Simulation summary

Pd$_3$InSn$_2$ [P2$_1$/m]
functional: r2SCAN meta-GGA
real part ε$_1$ of the complex permittivity for 633 nm light: -4.8
ε″(633 nm): 14

Ca$_2$NiIrZn [Imm2]
functional: r2SCAN meta-GGA
real part ε$_1$ of the complex permittivity for 633 nm light: -1.9
ε″(633 nm): 13

Mn$_3$SiC [Cmcm]
functional: r2SCAN meta-GGA
real part ε$_1$ of the complex permittivity for 633 nm light: 3.0
ε″(633 nm): 19

Rh$_4$SnSb$_3$ [Pm]
functional: r2SCAN meta-GGA
real part ε$_1$ of the complex permittivity for 633 nm light: 6.5
ε″(633 nm): 22

Zr$_3$TiRh$_4$ [P4/mmm]
functional: r2SCAN meta-GGA
real part ε$_1$ of the complex permittivity for 633 nm light: -1.6
ε″(633 nm): 17

Ba$_2$TiSe$_3$S [Immm]
functional: r²SCAN+rVV10
real part ε$_1$ of the complex permittivity for 633 nm light: 4.8
ε″(633 nm): 12

La$_2$B$_3$C$_2$ [P2/m]
functional: r2SCAN meta-GGA
real part ε$_1$ of the complex permittivity for 633 nm light: 0.48
ε″(633 nm): 13

TiPd$_6$Cu$_2$ [C2/m]
functional: r2SCAN meta-GGA
real part ε$_1$ of the complex permittivity for 633 nm light: -11
ε″(633 nm): 28

Y$_5$ScP$_6$ [C2/m]
functional: r2SCAN meta-GGA
real part ε$_1$ of the complex permittivity for 633 nm light: 8.0
ε″(633 nm): 10

BaAg2GeAs [I4mm]
functional: r2SCAN meta-GGA
real part ε$_1$ of the complex permittivity for 633 nm light: 1.8
ε″(633 nm): 13

Ag5Sb3 [Cmmm]
functional: r2SCAN meta-GGA
real part ε$_1$ of the complex permittivity for 633 nm light: -14
ε″(633 nm): 19

Ir$_2$CuAl$_8$ [Immm]
functional: r2SCAN meta-GGA
real part ε$_1$ of the complex permittivity for 633 nm light: 9.5
ε″(633 nm): 27

CaLaPt$_2$ [Fm-3m]
functional: r2SCAN meta-GGA
real part ε$_1$ of the complex permittivity for 633 nm light: -0.47
ε″(633 nm): 19

CaScIn [Pnma]
functional: r2SCAN meta-GGA
real part ε$_1$ of the complex permittivity for 633 nm light: -3.4
ε″(633 nm): 20

LaNiGe$_2$ [Cmmm]
functional: r2SCAN meta-GGA
real part ε$_1$ of the complex permittivity for 633 nm light: -0.83
ε″(633 nm): 18

Sc$_4$Os$_7$Ge$_6$ [Im-3m]
functional: r2SCAN meta-GGA
real part ε$_1$ of the complex permittivity for 633 nm light: 7.7
ε″(633 nm): 20

HfCuIn2 [P4/mmm]
functional: r2SCAN meta-GGA
real part ε$_1$ of the complex permittivity for 633 nm light: 9.3
ε″(633 nm): 23

Zr$_2$Al$_5$Si [Pbam]
functional: r2SCAN meta-GGA
real part ε$_1$ of the complex permittivity for 633 nm light: -8.4
ε″(633 nm): 14

Y2RuSn2 [Ibam]
functional: r2SCAN meta-GGA
real part ε$_1$ of the complex permittivity for 633 nm light: 1.4
ε″(633 nm): 14

Ti5Nb2Mo2 [C2/m]
functional: r2SCAN meta-GGA
real part ε$_1$ of the complex permittivity for 633 nm light: -3.6
ε″(633 nm): 23

Hf$_2$ZnAl$_5$ [Pbam]
functional: r2SCAN meta-GGA
real part ε$_1$ of the complex permittivity for 633 nm light: 5.5
ε″(633 nm): 15

LaPt$_2$O$_4$ [I4$_1$/a]
functional: r2SCAN meta-GGA
real part ε$_1$ of the complex permittivity for 633 nm light: 2.4
ε″(633 nm): 1.1

Ti$_2$CuAs$_3$ [P-4m2]
functional: r2SCAN meta-GGA
real part ε$_1$ of the complex permittivity for 633 nm light: 6.4
ε″(633 nm): 20

Ir4Sn3Ge [Pm]
functional: r2SCAN meta-GGA
real part ε$_1$ of the complex permittivity for 633 nm light: -2.8
ε″(633 nm): 18

V$_6$InGe [Pm-3]
functional: r2SCAN meta-GGA
real part ε$_1$ of the complex permittivity for 633 nm light: 7.9
ε″(633 nm): 27

Sc$_4$PdPt$_2$Zn [R-3m]
functional: r2SCAN meta-GGA
real part ε$_1$ of the complex permittivity for 633 nm light: -3.6
ε″(633 nm): 5.9

W$_7$Mo [R-3m]
functional: r2SCAN meta-GGA
real part ε$_1$ of the complex permittivity for 633 nm light: 6.5
ε″(633 nm): 26

Ti$_2$CoGe$_2$ [C2/m]
functional: r2SCAN meta-GGA
real part ε$_1$ of the complex permittivity for 633 nm light: 2.3
ε″(633 nm): 20

Mn$_2$GaC [R-3m]
functional: r2SCAN meta-GGA
real part ε$_1$ of the complex permittivity for 633 nm light: 5.2
ε″(633 nm): 29

NbIr6Zn5 [Cmmm]
functional: r2SCAN meta-GGA
real part ε$_1$ of the complex permittivity for 633 nm light: 7.5
ε″(633 nm): 19

LaAu$_{11}$Ga [C2/m]
functional: r2SCAN meta-GGA
real part ε$_1$ of the complex permittivity for 633 nm light: -9.9
ε″(633 nm): 15

Sc$_4$RhGe$_8$ [Pmm2]
functional: r2SCAN meta-GGA
real part ε$_1$ of the complex permittivity for 633 nm light: 1.2
ε″(633 nm): 21